Simulation summary

Q: What does r2SCAN-D4/SMD//B3LYP-D4 give for HF-mediated Si–Ge bond scission in the SiGe model cluster Si(GeH3)(OH)2-GeH3 in water (4 extra explicit H2O, [etchant] = 1 M, associative pathway) (remark: this method missed its lab check; the change with temperature is unreliable; ωB97M-V's barriers for Ge and SiGe are far above those from measured etch rates)?
A: The decadic logarithm of the Eyring–Polanyi rate per bond in s⁻¹ at 80 °C with etchant at 1 mol dm⁻³ is 4.4.